Computed values

We ran vdW-DF-C09 on LuScH2Br4 (space group No. 187) (periodic 1/1 multilayer) (remark: doubtful: it includes the strain energy of another functional's geometry) and found that its formation energy is -1.89 eV per atom.